Formula & Symmetry & Case & Functional & Remark & Result \\
\hline
HfO2 & Pca2_1, orthorhombic & V(Hf), spin magnetic moments of 1 and 0 μB in charge states -3 and -4, respectively, metastable in charge state -4 & r²SCAN + one-dimensional multiphonon theory with HSE06 coupling & one charge is never the lowest (negative U); from an extrapolated curve; other routes probably dominate; such values missed their lab check badly, and real capture can be far faster & direct multiphonon capture cross-section at 300 K (hole capture at charge -4) 3.8e-15 cm² \\
4H-CSi & P6_3mc, hexagonal & vanadium-for-silicon substitution, k configuration on the Si sublattice, M(q = +1) = 0 μ_B, M(q = 0) = 1 μ_B & r2SCAN meta-GGA & this method missed its lab check & transition level above valence band (+1/0) 0.98 eV; transition level below conduction band (+1/0) 1.63 eV \\
Si(100)-2×1 saturated with one NH2 and one H per dimer (NH2 groups aligned on one side of the row) & - & band of the Si-N stretch of NH2 bonded to Hf and Si (one mode per cell) at the reacting site after the step N-H* + HfCl4 → N-HfCl3* + HCl, A_cell = 1.2 nm² & DFT (PBEsol) & not checked against measurements; the product may have lower forms & infrared intensity (per cell, field normal to the surface) 14 km/mol \\
Cu(100) + 3.9 Br nm⁻² (terrace) & - & etch step *CuBr + *Br → CuBr2(g) (the Cu is an adatom, and takes Br from the terrace), A = 1.01 nm² per surface cell & r²SCAN+rVV10 & - & zero-point correction to the activation barrier 0.00 eV \\